First-principles data

HSE06 predicts that C3 Si3 Sn2 (Cmm2) has an electronic DOS in a window of about ±0.2 eV centered on the Fermi energy of 0.246 states/eV per atom.
r2SCAN-L predicts that N1 Ta1 W1 (P31m) has an electronic DOS in a window of about ±0.2 eV centered on the Fermi energy of 0.486 states/eV per atom.
PBEsol gives Ta2Ge (I4/mcm) an electronic DOS in a window of about ±0.2 eV centered on the Fermi energy of 0.585 states/eV per atom, a direction-averaged ω_p of 3.526 eV, a bare in-plane plasma frequency ω_p,ab of 3.251 eV, a ħω_p,c of 4.020 eV, a ρ × λ (directional average) of 15.48 10⁻¹⁶ Ω m² and a basal-plane resistivity scaling figure of merit (ρ_0λ) of 18.50 10⁻¹⁶ Ω m².
HSE06 predicts that C1 N1 Si2 Zr4 (P-3m1) (ε_biax = -2.25% in the (0001) plane) has an electronic DOS in a window of about ±0.2 eV centered on the Fermi energy of 0.268 states/eV per atom, a strain energy E_s of 13.97 meV/atom and an average in-plane normal stress (+ tensile, − compressive) of -6.675 GPa.
LDA predicts that La3RuSb (Pm-3m) has an electronic DOS in a window of about ±0.2 eV centered on the Fermi energy of 0.901 states/eV per atom.
OFR2 predicts that Ag1 Ba1 Pd1 Sr1 (Amm2) has an electronic DOS in a window of about ±0.2 eV centered on the Fermi energy of 0.502 states/eV per atom and a Fermi-surface average of v_F of 4.854 10⁵ m/s.
r2SCAN+rVV10 gives ordered VS1.5Te0.5 (P3m1) an electronic DOS in a window of about ±0.2 eV centered on the Fermi energy of 0.514 states/eV per atom, a near-E_F spin polarization of 83.08 % and a maximum spin magnetic moment on a single atom of 1.345 μB.
BEEF-vdW predicts that Mo3 N1 (P6322) has an electronic DOS in a window of about ±0.2 eV centered on the Fermi energy of 0.717 states/eV per atom.